{"formula": "Si₀.₅Ge₀.₅(100)-(2×1):H (one H bonded to each dimer atom)", "case": "band of the bend of GeH bonded to Ge and two Si (2 modes per cell) at the reacting site after the step Si-H* + MoO2Cl2 → Si-MoO2Cl* + HCl, lateral cell size 1.2 nm²", "xc": "DFT-PBEsol", "remark": "not checked against measurements; one random arrangement of the alloy; the product may have lower forms", "surface-normal component of the infrared intensity per cell [km/mol]": 0.3}
{"formula": "Si(110) with a chemisorbed chlorine overlayer", "case": "band of the Si-Cl stretch of Cl bonded to Si (one mode per cell) at the reacting site before the step H(g) + Cl* → HCl(g) (at a surface Si atom), lateral cell size 1.3 nm²", "xc": "DFT-PBEsol", "remark": "not checked against measurements; rough, from few k-points", "IR band intensity per simulation cell (sum over both field directions parallel to the surface) [km/mol]": 7.5}
{"formula": "clean Si0.75Ge0.25(001)-2×1", "case": "band of the antisymmetric Si-H stretch of SiH2 bonded to Si (one mode per cell) at the reacting site after the step Si2H6(g) → Si2H5* + H* (at the two atoms of one dimer (bare Si and bare Si)), lateral cell size 2.4 nm²", "xc": "r²SCAN+rVV10", "remark": "not checked against measurements; this method's intensities are noisy on Si and Ge, and weak ones by twofold or more; the product may have lower forms", "surface-normal component of the infrared intensity per cell [km/mol]": 41}
{"formula": "β-Si₃N₄(0001) with 6.0 NH₂/nm² and 6.0 NH/nm²", "case": "band of the rock of NH2 bonded to two Si (one mode per cell) at the reacting site after the step N-MoCl4* + NH3 → N-MoCl3(NH2)* + HCl (earlier: MoCl5 binds at N-H and loses Cl as HCl; one surface proton had also moved), lateral cell size 1.5 nm²", "xc": "DFT-PBEsol", "remark": "not checked against measurements; the product may have lower forms; less sure, as it couples to atoms that were held", "surface-normal component of the infrared intensity per cell [km/mol]": 1.6}
{"formula": "otherwise hydrogen-covered germanium (110) face", "case": "band of the Si-Si stretch of SiH3 bonded to Si (mixed with the Ge-Si stretch of SiH2 bonded to Ge and Si; one mode per cell) at the reacting site after the step Si2H6(g) → Si2H5* + H* (at two bonded surface atoms (bare Ge and bare Ge)), lateral cell size 1.4 nm²", "xc": "rev-vdW-DF2", "remark": "not checked against measurements; the product may have lower forms", "surface-normal component of the infrared intensity per cell [km/mol]": 1.4}
{"formula": "NH₂/OH/NH-terminated amorphous Si₂N₂O (1.7, 3.4 and 3.4 groups/nm², respectively)", "case": "band of the bend of NH bonded to two Si (mixed with the antisymmetric Si-N stretch of NH bonded to two Si; 4 modes per cell), lateral cell size 1.2 nm²", "xc": "DFT-PBEsol", "remark": "not checked against measurements; one small patch, and a learned potential made the glass; rough, from few k-points", "IR band intensity per simulation cell (sum over both field directions parallel to the surface) [km/mol]": 1400}
{"formula": "amorphous SiO₂ surface model (OH coverage = 4.1 nm⁻²)", "case": "band of the scissor of CH2 bonded to C and N (mixed with the antisymmetric deformation of CH3 bonded to C; the lower in wavenumber of 2 such; one mode per cell) at the reacting site before the step O-H* + O-Hf(NEtMe)3* → (O)2Hf(NEtMe)2* + HNEtMe (earlier: Hf(NEtMe)4 binds at O-H and loses NEtMe as HNEtMe), lateral cell size 1.5 nm²", "xc": "DFT-PBEsol", "remark": "not checked against measurements; one small patch, and a learned potential made the glass; rough, from few k-points", "IR band intensity per simulation cell (sum over both field directions parallel to the surface) [km/mol]": 4.1}
{"formula": "hydroxylated monoclinic HfO2(-111), with 2.3 terminal OH and 2.3 bridging OH per nm²", "case": "band of the O-H stretch of OH bonded to Hf (one mode per cell) at the reacting site before the step OH* + CF3COOH → O2CCF3* + H2O, 1.3 nm² cell", "xc": "rev-vdW-DF2", "remark": "not checked against measurements", "surface-normal component of the infrared intensity per cell [km/mol]": 12}
{"formula": "amorphous Al₂O₃ surface model (OH coverage = 7.2 nm⁻²)", "case": "band of the bend of OH bonded to Al (mixed with the Al-O stretch of OH bonded to Al; the higher in wavenumber of 2 such; 2 modes per cell), lateral cell size 1.1 nm²", "xc": "DFT-PBEsol", "remark": "not checked against measurements; one small patch, and a learned potential made the glass", "surface-normal component of the infrared intensity per cell [km/mol]": 4.1}
{"formula": "Ru(0001), with a quarter layer of O in hcp hollows (2×2)", "case": "band of the antisymmetric Ru-O stretch of O bonded to three Ru (8 modes per cell), lateral cell size 1.0 nm²", "xc": "rev-vdW-DF2", "remark": "not checked against measurements", "surface-normal component of the infrared intensity per cell [km/mol]": 0.0}
{"formula": "saturated AlN(101̄0) with one Al–NH₂ bond per topmost Al and one N–H bond per topmost N", "case": "band of the Al-N stretch of NH bonded to Al and Hf (mixed with the Hf-N stretch of NH bonded to Al and Hf; wag of NH2 bonded to Al and Hf; one mode per cell) at the reacting site after the step N-H* + HfCl4 → N-HfCl3* + HCl, lateral cell size 0.9 nm²", "xc": "r²SCAN+rVV10", "remark": "not checked against measurements; noisy force constants; the product may have lower forms", "surface-normal component of the infrared intensity per cell [km/mol]": 28}
{"formula": "hydroxylated bixbyite In₂O₃(111) slab carrying 3.4 bridge-bonded OH per nm²", "case": "band of the rock of CH3 bonded to Si (mixed with the antisymmetric Si-C stretch of CH3 bonded to Si; the 3rd highest in wavenumber of 3 such; 3 modes per cell) at the reacting site after the step O-H* + SiMe3(NMe2) → O-SiMe3* + HNMe2, lateral cell size 1.8 nm²", "xc": "DFT-PBEsol", "remark": "not checked against measurements; the product may have lower forms", "surface-normal component of the infrared intensity per cell [km/mol]": 0.2}
{"formula": "otherwise H-saturated 4H-SiC(112̄0) surface", "case": "band of the bend of SiH bonded to three C (mixed with the motion of the slab's own bonds; skeletal bend at C bonded to four Si; the 3rd highest in wavenumber of 3 such; one mode per cell) at the reacting site after the step SiH4(g) → SiH3* + H* (at two bonded surface atoms (bare Si and bare C)), lateral cell size 1.1 nm²", "xc": "DFT-PBEsol", "remark": "not checked against measurements; the product may have lower forms; less sure, as it couples to atoms that were held; rough, from few k-points", "IR band intensity per simulation cell (sum over both field directions parallel to the surface) [km/mol]": 350}
{"formula": "hydroxylated MgO(111), with 13.1 bridging OH per nm²", "case": "band of the rock of CH3 bonded to Si (the 2nd highest in wavenumber of 3 such; 2 modes per cell) at the reacting site after the step O-H* + SiMe3(NMe2) → O-SiMe3* + HNMe2, lateral cell size 0.9 nm²", "xc": "r²SCAN+rVV10", "remark": "not checked against measurements; the product may have lower forms", "surface-normal component of the infrared intensity per cell [km/mol]": 0.0}
{"formula": "amorphous Ta₂O₅ surface model (OH coverage = 4.7 nm⁻²)", "case": "band of the O-H stretch of OH bonded to two Ta (the lower in wavenumber of 2 such; one mode per cell), lateral cell size 1.3 nm²", "xc": "DFT-PBEsol", "remark": "not checked against measurements; one small patch, and a learned potential made the glass", "surface-normal component of the infrared intensity per cell [km/mol]": 0.9}